Computed values

## PaAsSe (P4/nmm)
GGA-PBEsol results
mass per unit volume: 9.96 g/cc
ΔE vs. competing phases: 0 meV/atom
DOS at the Fermi level: 1.49 per eV per atom

## TlAu2InTe4 (I222)
r2SCAN meta-GGA results
mass per unit volume: 7.55 g/cc
ΔE vs. competing phases: 81 meV/atom
crystal binding energy relative to isolated atoms: 2.77 eV per atom

## Ag3CrO4 (C2)
r2SCAN meta-GGA results
mass per unit volume: 6.30 g/cc
ΔE vs. competing phases: 115 meV/atom
crystal binding energy relative to isolated atoms: 3.84 eV per atom

## YSi2 (Cmmm)
r2SCAN meta-GGA results
mass per unit volume: 4.16 g/cc
crystal binding energy relative to isolated atoms: 5.04 eV per atom
DOS at the Fermi level: 0.419 per eV per atom
experiment: YSi2 (orthorhombic, Imma): density = 4.501 g/cm³ (X-ray)

## Gd2Sn2O7 (Fd-3m)
r2SCAN meta-GGA results
mass per unit volume: 7.67 g/cc
ΔE vs. competing phases: -91 meV/atom
crystal binding energy relative to isolated atoms: 5.93 eV per atom

## V3Ni2SiO (Fd-3m)
r2SCAN meta-GGA results
mass per unit volume: 6.80 g/cc
ΔE vs. competing phases: -32 meV/atom
crystal binding energy relative to isolated atoms: 5.42 eV per atom
DOS at the Fermi level: 0.56 per eV per atom

## MoRe4N3 (P63/mmc)
r2SCAN meta-GGA results
mass per unit volume: 16.61 g/cc
crystal binding energy relative to isolated atoms: 6.45 eV per atom
DOS at the Fermi level: 0.306 per eV per atom

## ScTaO4 (I-4m2)
r2SCAN meta-GGA results
mass per unit volume: 6.10 g/cc
ΔE vs. competing phases: 31 meV/atom
crystal binding energy relative to isolated atoms: 7.34 eV per atom

## KBeP (Pnma)
r²SCAN+rVV10 results
mass per unit volume: 1.97 g/cc
ΔE vs. competing phases: -97 meV/atom
crystal binding energy relative to isolated atoms: 3.38 eV per atom

## Hf5AlSi2 (I4/mcm)
r2SCAN meta-GGA results
mass per unit volume: 10.73 g/cc
ΔE vs. competing phases: 105 meV/atom
crystal binding energy relative to isolated atoms: 6.20 eV per atom
DOS at the Fermi level: 0.89 per eV per atom

## Mn2TiO6 (C2/m)
r2SCAN meta-GGA results
mass per unit volume: 4.62 g/cc
ΔE vs. competing phases: 24 meV/atom
crystal binding energy relative to isolated atoms: 5.56 eV per atom

## GdBiCr2O6 (Pmn21)
r2SCAN meta-GGA results
mass per unit volume: 8.26 g/cc
ΔE vs. competing phases: 15 meV/atom
crystal binding energy relative to isolated atoms: 5.52 eV per atom